Calculated properties

Q: What does DFT-PBEsol give for Zr4Mo (I4/m)?
A: The magnetic moment per atom is 0.0 Bohr magnetons per atom.

Task: estimate the DFT-r2SCAN result for TbCoC2 (Amm2, #38).
Answer: E_form -0.4 eV atom⁻¹

Q: What does Eliashberg theory (on r²SCAN's linear response, with PBEsol's spin-orbit correction) give for Au2InSb (Pm, #6)?
A: The ξ0 (clean limit, r2SCAN + any SOC correction) is 264 nm, the electron–phonon coupling constant times mean square phonon energy (r2SCAN, including any spin–orbit correction) is 62 meV² and the logarithmic moment ω_log of the Eliashberg spectral function at the r2SCAN level, after any spin-orbit correction is 7.2 meV.

Task: estimate the DFT-r2SCAN result for MgTiON (P4/mmm, #123).
Answer: modulus of rigidity (G) 162 GPa and modulus of elasticity 389 GPa

Task: estimate the the Bethe-Salpeter equation (on r²SCAN's bands) result for SbAs7Cl20 (P1, #1).
Answer: S1 exciton binding energy (BSE) 1.339 eV, energy difference ΔE between the first non-dark singlet state and the lowest singlet state 373 meV and exciton singlet–triplet splitting 1351.4 meV

Q: What does DFT-r2SCAN give for Ba3LaO4 (C2/m, #12)?
A: The E_form is -2.9 eV atom⁻¹.

Q: What does DFT-r2SCAN give for Li2BaY2Sc2Te6 (R-3m, #166)?
A: The magnetic moment per atom is 0.0 Bohr magnetons per atom.

Q: What does DFT-HSE06 give for LiLaCu2O4 (I4/mmm, #139) (remark: or more, without spin-orbit coupling)?
A: The largest eigenvalue of the HSE06 hole effective mass tensor is 50 m_0.

Task: estimate the r²SCAN+U result for manganese(II) aluminate (MnAl2O4) (P4_122, #91).
Answer: volume per atom 10 Å³/atom

Task: estimate the DFT-PBEsol result for ordered TiW1.5Mo2.5Re2 (P4/mmm, #123).
Answer: density 14.67 g/cm^3, energy above the convex hull of competing phases 36 meV per atom and electronic density of states at the Fermi level N(EF) 0.63 per eV per atom

Q: What does r²SCAN+rVV10 give for HgAsP (R3m)?
A: The modulus of rigidity (G) is 15 GPa and the modulus of elasticity is 39 GPa.

Q: What does r²SCAN+rVV10 give for Bi2MgO4 (P4_2/mbc, #135)?
A: The volume per atom is 16 Å³/atom.